η-W3Co3N by r2SCAN meta-GGA → mean atomic volume 12 Å³ per atom
MgPt3O6 (Cmmm) by r2SCAN meta-GGA → shear modulus 78 GPa, modulus of elasticity 209 GPa
SrDy2O4 (Pnma) by PBE0 → high-frequency dielectric constant ε_∞ 3.70, lowest zone-centre optical mode frequency 56 cm-1, top of the phonon spectrum at Γ with the LO–TO correction applied 630 cm-1
Sn4SeS3 (P-1) by r2SCAN+rVV10 → ρ_calc 5.34 g/cc, formation energy ΔE_cp relative to the most competing phases 4 meV per atom, cohesive energy per atom 3.73 eV atom⁻¹